formula, symmetry, theory, result
Cs2UI2Br4, I4/mmm, r2SCAN+U, J_s 0.060 T
K2LaNb5O15, "P4/mbm, No. 127", DFT-r2SCAN, minimum Nb–O interatomic distance 1.89 angstrom; minimum La–O interatomic distance 2.64 angstrom; minimum K–O interatomic distance 2.81 angstrom
BaScIO6, P312, DFT-r2SCAN, cell volume per atom 15.8 Å3/atom
C14H12BrClOS, P1, r2SCAN+rVV10, compression modulus 11 GPa
CaRhIn, "Pnma, No. 62", DFT-r2SCAN, Rh 4d PDOS per atom integrated over occupied states 8.7; centroid of the occupied Rh 4d PDOS (E_F = 0) -1.90 eV; In 5s PDOS per atom integrated over occupied states 1.3; centroid of the occupied In 5s PDOS (E_F = 0) -5.82 eV; In 5p PDOS per atom integrated over occupied states 2.3; centroid of the occupied In 5p PDOS (E_F = 0) -2.56 eV
Ag3S2Br2, "C2/m, No. 12", DFT-r2SCAN, intensity reflection coefficient at 450 nm 17 %; intensity reflection coefficient at 550 nm 11 %; intensity reflection coefficient at 633 nm 12 %; intensity reflection coefficient at 650 nm 13 %
Ba4RhCuZn2, P-6m2, r2SCAN+rVV10, small-sphere absorption in water over the 400–700 nm range 33 μm²/μm³; small-sphere absorption in water over the 700–1350 nm range 8.2 μm²/μm³
RbThReN4, "P2_1/m, No. 11", DFT-r2SCAN, cell volume per atom 20.4 Å3/atom
ordered Hg0.5Zn0.5S, "Pnma, No. 62", r2SCAN+rVV10, "hole effective mass along the b axis 0.34 m_0; m*_h,a 1.3 m_0; hole effective mass along the c axis 2.6 m_0"
FeNi9Al2, "P4/mmm, No. 123", DFT-r2SCAN, cell volume per atom 10.9 Å3/atom
C2H8Li2N10O3, "P-1, No. 2", r2SCAN+rVV10, effective electron mass at 17° to the b* axis 3.7 m_0; m_e* at 17° from a 5.4 m_0
ordered Hg0.5Cd0.5S, "Pna2_1, No. 33", r2SCAN+rVV10, m_e* 0.10 m_0